Task: estimate the r²SCAN result for the orthorhombic TaCu3 (001) surface (space group No. 59) (slab: large).
Answer: ΔE_ads(H2O) at the r²SCAN level -0.70 eV, ΔE_ads(NH3) at the r²SCAN level -1.05 eV and r2SCAN adsorption energy difference (H2O minus NH3) 0.35 eV

Q: What does RPBE give for the tetragonal Mo2MnB2 (201) surface (space group No. 127)?
A: The RPBE adsorption energy of H is -0.67 eV, the RPBE adsorption energy of Cl is -1.61 eV and the ΔE_H* − ΔE_Cl* (RPBE) is 0.94 eV.

Task: estimate the HSE result for orthorhombic LiNdGeO4 (space group No. 60).
Answer: heat of formation -2.55 eV atom⁻¹

Q: What does r²SCAN give for tetragonal PrMg8Zn4 (space group No. 139)?
A: The volume is 20.1 Å³/atom.

Task: estimate the r²SCAN result for orthorhombic Y5Si4 (space group No. 64) (remark: the magnetic order is undecided).
Answer: maximum local moment m_max 0.09 μ_B, μ_0M_s 0.03 T and absolute spin polarisation at the Fermi level 45 %

Task: estimate the r²SCAN result for the monoclinic NaHgGe (11-1) surface (space group No. 14).
Answer: E_vac − E_F 3.59 eV

Task: estimate the r2SCAN+U result for trigonal ErMoF6 (space group No. 149).
Answer: crystallographic density D_x 5.25 g cm⁻³ and energy relative to the most stable decomposition products 61 meV atom⁻¹

Q: What does r²SCAN give for interstitial C in β-CdP2 (space group P43212) (remark: with the framework broken)?
A: The single-atom carbon binding energy in the host is -3.35 eV.

Task: estimate the r²SCAN result for tetragonal ordered ZnSe0.75S0.25 (space group No. 121).
Answer: total magnetic moment per atom 0.00 μB per atom

Task: estimate the r²SCAN result for the (10-10) surface of KLiS (space group P63/mmc).
Answer: valence band maximum below the vacuum level 2.94 eV

Task: estimate the r²SCAN result for rhombohedral Ti3ON (space group No. 161).
Answer: total magnetic moment per atom 0.00 μB per atom

Q: What does the study of a defect (r2SCAN+rVV10, along one configuration coordinate) give for As replacing Se in triclinic ordered Sb2Se2.25S0.75 (space group No. 2)?
A: The Huang–Rhys parameter S of the defect center is 19.8 and the room-temperature linewidth of the acceptor emission band is 0.30 eV.

Q: What does r²SCAN give for rhombohedral TiTa2Fe8Al (space group No. 160)?
A: The heat of formation is -0.15 eV atom⁻¹.

Q: What does a learned potential give for triclinic Pd4Ag7Au (space group No. 2) (pair: Ag Pd)?
A: The minimum MLIP antisite pair formation energy (cells relaxed with the MLIP, not with DFT) is -0.05 eV and the machine-learned potential energy difference, lowest competing ordering minus the given structure, in cells relaxed by that potential and not by DFT (smallest cells, or any size if clearly below that structure) is -10 meV atom⁻¹.

Q: What does r2SCAN+D4 give for monoclinic TaTeS (space group No. 11)?
A: The E_exf is 18.9 meV/Å² and the exfoliation energy excluding the vdW contribution is 5.54 meV/Å².

Task: estimate the r²SCAN result for tetragonal SrZnAsF (space group No. 129).
Answer: calculated band gap 1.07 eV